rSCAN predicts that C12H6N2O2S2 (P21/c) (at 2 GPa) (remark: doubtful) has a hole effective mass (harmonic mean over directions) of 5.323 m₀. rev-vdW-DF2 predicts that HgO (P63mc) (remark: doubtful) has a crystallographic density Dx of 10.07 g/cc. Experimentally, HgO (montroydite, Pnma) has a density of 11.23 g/cm³ (298 K).